Computed values

monoclinic Li5NbO5 in C2/m
functional: PBEsol
volume: 9.6 Å³/atom